Q: What does DD-PBE0 on HSE06 geometries give for H at an interstitial site adjacent to B incorporated on the Si sublattice (H_{i}–B_{Si}) in α-quartz SiO2 (P3_221) (q = -1, S = 1/2, approximately C1 symmetry) (remark: this charge is never the stable one)?
A: The total boron spin population is 0.00 electrons, the total hydrogen spin population is 0.83 electrons, the total oxygen spin population is 0.17 electrons and the total silicon spin population is 0.00 electrons.